formula & space group & system & theory & remark & result & lab value \\
\hline
galena (PbS) & Fm-3m & Tl substituting for Pb, 1 in 16 & r2SCAN & - & unit-cell parameter a 5.968 Å; avg. dopant–NN distance (6 neighbors) 3.035 Å; volume change per atom -0.378 % & - \\
δ′-NbN & P63/mmc & F substituting for N, 25% F & r2SCAN & - & unit-cell parameter a 2.945 Å; cell length c 6.140 Å; avg. dopant–NN distance (6 neighbors) 2.539 Å; volume change per atom 8.178 % & - \\
PdPt$_2$Sb$_2$ & R-3m & - & r2SCAN & - & unit-cell parameter a 4.033 Å; cell length c 21.25 Å & - \\
YTiSi$_2$O$_7$ & C2 & H$_{\mathrm{O}}$ (site 2 of 4), 4.76% H & r2SCAN & - & unit-cell parameter a 6.648 Å; cell parameter along the b axis 8.630 Å; cell length c 4.676 Å; mean nearest-neighbor distance d$_{NN}$ of the dopant site 1.523 Å; volume change per atom 1.212 % & - \\
Ag$_2$CuAsO$_4$ & P1 & K$_{\mathrm{Ag}}$ (8-fold site), 1 in 10 & r2SCAN & - & unit-cell parameter a 5.241 Å; cell parameter along the b axis 5.096 Å; cell length c 5.316 Å; volume change per atom 1.201 % & - \\
ordered In$_{0.8}$Ga$_{0.2}$Te$_{0.6}$Se$_{0.4}$ & C2/m & - & r2SCAN & - & unit-cell parameter a 7.355 Å; cell parameter along the b axis 4.246 Å; cell length c 17.61 Å & - \\
VNbO$_4$ & I-4m2 & - & r2SCAN & - & unit-cell parameter a 3.879 Å; cell length c 9.677 Å & - \\
Na$_4$CoO$_4$ & P-1 & - & r2SCAN & not the ground state & unit-cell parameter a 5.653 Å; cell parameter along the b axis 5.672 Å; cell length c 8.592 Å & - \\
ordered Cd$_{0.2}$Hg$_{0.8}$Se$_{0.4}$Te$_{0.6}$ & F222 & Sb$_{\mathrm{Te}}$ (next to 4 Hg), 1 in 9 & r2SCAN & - & unit-cell parameter a 6.397 Å; cell parameter along the b axis 6.403 Å; cell length c 32.16 Å; avg. dopant–NN distance (4 neighbors) 2.727 Å; volume change per atom -0.250 % & - \\
Sr$_2$PdO$_4$ & Pbam & - & r2SCAN & - & unit-cell parameter a 6.094 Å; cell parameter along the b axis 9.836 Å; cell length c 3.311 Å & - \\
PtPdNi$_6$ & P4/mmm & Mn$_{\mathrm{Pd}}$, 1 in 4 & r2SCAN & - & unit-cell parameter a 3.615 Å; cell length c 7.216 Å; avg. dopant–NN distance (12 neighbors) 2.530 Å; volume change per atom -0.252 % & - \\
Mg$_2$Rh & I4/mmm & - & r2SCAN & - & unit-cell parameter a 3.177 Å; cell length c 10.01 Å; D$_{calc}$ 4.984 g/cm3; mean nearest-neighbor separation 2.666 Å; minimum nearest-neighbour distance 2.666 Å & - \\
MgIrGe & P-62m & Al$_{\mathrm{Ge}}$ (next to 3 Ir and 6 Mg), 1 in 9 & r2SCAN & - & unit-cell parameter a 6.606 Å; cell length c 3.787 Å; avg. dopant–NN distance (9 neighbors) 2.676 Å; volume change per atom 0.066 % & - \\
Y$_4$CSeS$_2$ & P2/m & Br$_{\mathrm{S}}$ (site 2 of 2), 1 in 8 & r2SCAN & - & unit-cell parameter a 6.731 Å; cell parameter along the b axis 3.840 Å; cell length c 6.905 Å; avg. dopant–NN distance (6 neighbors) 3.103 Å; volume change per atom 1.209 % & - \\
Mo$_2$Ru$_3$Co$_2$ & P3m1 & Ti$_{\mathrm{Mo}}$ (site 1 of 4), 8.33% Ti & PBEsol & - & unit-cell parameter a 2.684 Å; cell length c 29.52 Å; avg. dopant–NN distance (12 neighbors) 2.671 Å; volume change per atom -0.075 % & - \\
MgCd$_6$SeTe$_6$ & R3m & Zn$_{\mathrm{Cd}}$ (site 4 of 6), 5.56% Zn & HSE06 & - & unit-cell parameter a 4.570 Å; cell length c 78.36 Å; avg. dopant–NN distance (4 neighbors) 2.681 Å; volume change per atom -0.974 % & - \\
RuAl$_5$ & I4/mcm & Pd$_{\mathrm{Ru}}$, 1 in 8 & r2SCAN & - & unit-cell parameter a 6.402 Å; cell length c 9.703 Å; avg. dopant–NN distance (10 neighbors) 2.628 Å; volume change per atom 0.239 % & - \\
half-Heusler TaIrGe & - & Co$_{\mathrm{Ir}}$, 1 in 8 & r2SCAN & - & unit-cell parameter a 5.948 Å; avg. dopant–NN distance (8 neighbors) 2.501 Å; volume change per atom -1.797 % & - \\
ordered In$_{0.75}$Ga$_{0.25}$N & R-3m & - & r2SCAN & - & unit-cell parameter a 3.222 Å; cell length c 31.65 Å; D$_{calc}$ 8.232 g/cm3; mean nearest-neighbor separation 2.263 Å; minimum nearest-neighbour distance 2.193 Å & - \\
Ta5Sb4 & I4/m & - & r2SCAN & - & unit-cell parameter a 10.31 Å; cell length c 3.567 Å; D$_{calc}$ 12.19 g/cm3; mean nearest-neighbor separation 2.808 Å; minimum nearest-neighbour distance 2.792 Å & a = 10.248, c = 3.546 Å (Ti5Te4 type) \\
IrCo2Al3 & P4/mmm & - & PBEsol & - & unit-cell parameter a 2.896 Å; cell length c 8.593 Å & - \\
barium manganese tungstate (Ba2MnWO6) & I4/mmm, tetragonal & Ta-for-W substitution (Ta_W), 1/4 substitution & PBEsol & not the ground state & unit-cell parameter a 5.761 Å; cell length c 8.062 Å; avg. dopant–NN distance (6 neighbors) 1.996 Å; volume change per atom -0.912 % & - \\
CaIr$_2$Zn$_4$ & I4/mmm & - & r2SCAN & - & unit-cell parameter a 6.339 Å; cell length c 5.439 Å & - \\
SrLa$_2$SnO$_6$ & R-3 & Ba$_{\mathrm{Sr}}$, 1 in 4 & r2SCAN & - & unit-cell parameter a 6.166 Å; cell length c 14.53 Å; avg. dopant–NN distance (6 neighbors) 2.572 Å; volume change per atom 2.013 % & - \\